Computed values

| Crystal | Space group | Case | Theory | Mean distance to the nearest neighbour [Å] | Shortest distance from Ta to its first shell of neighbours [Å] | Longest distance from Ta to its first shell of neighbours [Å] |
|---|---|---|---|---|---|---|
| Ta2NbN3 | Cm | -2.4% biaxial strain in the (001) plane, other dimensions held | DFT (PBE) | 2.182 | 2.179 | 2.233 |